Simulation summary

MoSi2-type Ti2Pd [I4/mmm, tetragonal], Mn replacing Ti, 1 in 18 by DFT-HSE06 (remark: doubtful) -> net magnetic moment of the simulation cell (spin only) 1.905 Bohr magnetons
InBiTe2 [R-3m], (11-20) surface, 4.5 Å film by DFT-r2SCAN -> mean NN distance 2.979 Å, distance between the top and bottom atomic planes of the slab 2.303 Å, minimum distance between any two atoms 2.894 Å
ordered NbMoS2.5Se1.5 [P1, triclinic], Sb replacing Se (site 1 of 3), 1 in 6 by r2SCAN+D3(BJ) -> unit cell dimension a 3.292 Å, b 5.709 Å, cell parameter along the c axis 13.04 Å, average bond length at the dopant site (3 nearest neighbors) 2.825 Å, ΔV_atom/V_atom 0.695 %
CsY2TlSe4 [P-6m2, hexagonal] by DFT-PBEsol (remark: without LO-TO splitting) -> ω_max(Γ) 224 1/cm